Calculated properties

Formula & Space group & Case & Functional & Remark & Result \\
\hline
Zr_Si near the interface of amorphous SiO$_{2}$ capped with orthorhombic Hf$_{0.5}$Zr$_{0.5}$O$_{2}$(100) & - & 5.9 Å into the amorphous SiO2 from interface 1, at a site bonded to 4 O, Fermi level at the VBM of orthorhombic Hf0.5Zr0.5O2, against hcp Zr and Si & DFT-HSE06 & one site in one model; a hybrid's energy for a metal is a doubtful reference; not checked against measurements & E$_{form}$(q = 0) -1.53 eV \\
the aqueous cleavage of the Ge-Si bond of Ge(SiH3)(OH)2-SiH3 (a cluster model of SiGe) by OH⁻ & - & 4 further explicit waters, etchant at 1 mol/L, associative path & PBE0-D3(BJ)/SMD//B3LYP-D4 & this method missed its lab check; ωB97M-V's barriers for Ge and SiGe are far above those from measured etch rates & Gibbs free energy barrier at 25 °C (largest rise from the reactants or any preceding minimum) 76.4 kJ/mol; per-bond log10 TST rate (rate in s⁻¹) for 1 M etchant at T = 25 °C -0.6 \\
gaseous HiPr-amd & - & name: N,N'-diisopropylacetamidine & binary-encounter-Bethe (BEB) theory on G0W0 levels//ωB97X-D3(BJ) & not checked against measurements & σ$_{ion}$ (total, electron impact, 10 eV) 0.436 Å²; σ$_{ion}$ (total, electron impact, 12 eV) 1.13 Å²; σ$_{ion}$ (total, electron impact, 15 eV) 3.73 Å²; σ$_{ion}$ (total, electron impact, 20 eV) 9.91 Å²; σ$_{ion}$ (total, electron impact, 30 eV) 19.0 Å²; σ$_{ion}$ (total, electron impact, 50 eV) 26.4 Å² \\
Al$_{3}$Hf & I4/mmm, No. 139 & unsupported (001) film with a thickness of 0.66 nm, made, D022 structure, 3 atomic layers, both faces Al-terminated & PBEsol on rescaled r2SCAN geometries & this method missed its lab check on elements' work functions & work function 4.32 eV \\
cubic In$_{2}$O$_{3}$ & - & aluminum-aluminum pair (AlIn–AlIn), charge +1, spin 1/2, on the In site with 6 O at a mean 2.18 Å and the In site with 6 O at a mean 2.19 Å, about C1 symmetry & PBEsol on HSE06 geometries & - & total spin population on the Al atoms -0.01 electrons; total spin population on the In atoms 0.00 electrons; total spin population on the O atoms 1.01 electrons \\
interstitial H near the interface of Si3N4 on GaN(1-100) & - & 3.4 Å into the amorphous Si3N4 from interface 2, bonded to 1 N at charge +1, bonded to 1 Si at charge -1 & DFT-HSE06 & one site in one model; one charge is only metastable; the H stays a proton, with its electrons on the stack's own atoms; not converged with the cell's size; this method missed its lab check & ε(+1/0) − E$_{VBM}$, GaN 4.60 eV; depth of the (+1/0) level below the GaN conduction band minimum -1.39 eV; (+1/0) charge transition level above the VBM of amorphous Si$_{3}$N$_{4}$ 3.64 eV; (+1/0) charge transition level below the CBM of amorphous Si$_{3}$N$_{4}$ 0.80 eV \\
low-cristobalite SiO$_{2}$(101) (single-silanol coverage: 4.9 nm⁻²) & - & band of the bend of OH bonded to Ta (mixed with the antisymmetric Ta-O stretch of OH bonded to Ta; the 3rd highest in wavenumber of 3 such; one mode per cell) at the reacting site before the step Ta-O-H* + HfCl4 → Ta-O-HfCl3* + HCl (earlier: TaCl5 binds at O-H and loses Cl as HCl, then H2O replaces the grafted group's Cl with OH, releasing HCl (four times)), 1.6 nm² cell & r2SCAN+rVV10 & not checked against measurements & out-of-plane IR intensity per cell 3.6 km/mol \\
amorphous ternary oxide containing indium and gallium in a mole ratio of 1 to 1 & - & Ga atom (bonded to 4 O; to 5 O without the defect; 2.15 Å from the defect) at an O vacancy holding one H (charge +1; as H on metal; the missing O was bonded to 1 In and 2 Ga; nearest metals Ga at 1.6 Å, In at 2.1 Å, Ga at 2.1 Å, In at 3.5 Å and Ga at 3.7 Å) & HSE06 on r2SCAN geometries & such values missed their lab check; a learned potential made the glass & ⁷¹Ga quadrupole coupling C_Q (eQV_zz/h) -10.9 MHz \\